## electron-induced loss of a singly charged hydrogen cation from gas-phase SiH(SiH3)2 leaving neutral Si(SiH3)2 and 2 free electrons
PBE0-D3(BJ)//ωB97X-D3(BJ) results
remark: not checked against measurements
reaction threshold energy from thermochemistry at 0 K: 16.77 eV

## gas-phase dissociative electron attachment e⁻ + SnMe3(SiH3) → SnMe3 + SiH3⁻
CCSD(T)//ωB97X-D3(BJ) results
remark: not checked against measurements
reaction threshold energy from thermochemistry at 0 K: 1.51 eV

## the gas-phase ion-pair formation e⁻ + IrCp(CO)(NH3) → IrCp(NH3)⁻ (rearranged) + CO⁺ + e⁻
ωB97M-V//ωB97X-D3(BJ) results
remark: not checked against measurements
reaction threshold energy from thermochemistry at 0 K: 16.76 eV

## the gas-phase ion-pair formation e⁻ + BHMe2 → BHMe⁺ + CH3⁻ + e⁻
CCSD(T)//ωB97X-D3(BJ) results
remark: not checked against measurements
reaction threshold energy from thermochemistry at 0 K: 11.35 eV

## gas-phase ion-pair formation e⁻ + Se(OEt) → Se⁻ + OEt⁺ (rearranged) + e⁻
r2SCAN-D4//ωB97X-D3(BJ) results
remark: not checked against measurements
reaction threshold energy from thermochemistry at 0 K: 6.72 eV

## the gas-phase dissociative electron attachment e⁻ + Ge(NMe2)4 → Ge(NMe2)3 + NMe2⁻
r2SCAN-D4//ωB97X-D3(BJ) results
remark: not checked against measurements
reaction threshold energy from thermochemistry at 0 K: 2.26 eV

## InH⁻ formation by electron attachment to gas-phase InHI with loss of a neutral iodine atom
CCSD(T)//ωB97X-D3(BJ) results
remark: not checked against measurements
reaction threshold energy from thermochemistry at 0 K: 1.21 eV

## electron-impact dissociative attachment of InF2I gas forming InF2 and I⁻
CCSD(T)//ωB97X-D3(BJ) results
remark: not checked against measurements
reaction threshold energy from thermochemistry at 0 K: -0.35 eV

## gas-phase DI process e⁻ + CF3CF2CH3 → 2e⁻ + C2F5⁺ + CH3, parent molecule: 1,1,1,2,2-pentafluoropropane
B2GP-PLYP-D3(BJ)//ωB97X-D3(BJ) results
remark: this method's mean absolute error is over its lab check's limit
reaction threshold energy from thermochemistry at 0 K: 13.43 eV

## gas-phase dissociative electron attachment e⁻ + SiCl2(OEt) → SiCl2 + OEt⁻
B2GP-PLYP-D3(BJ)//ωB97X-D3(BJ) results
remark: not checked against measurements
reaction threshold energy from thermochemistry at 0 K: 1.50 eV

## CF3⁻ formation from gaseous Mg(CF3)2 by electron-induced ion-pair dissociation, leaving Mg(CF3)⁺
B2GP-PLYP-D3(BJ)//ωB97X-D3(BJ) results
remark: not checked against measurements
reaction threshold energy from thermochemistry at 0 K: 8.58 eV

## gas-phase dissociative ionization e⁻ + ZnMe(NHtBu) → Zn(NHtBu)⁺ + CH3 + 2 e⁻
r2SCAN-D4//ωB97X-D3(BJ) results
remark: not checked against measurements
reaction threshold energy from thermochemistry at 0 K: 10.40 eV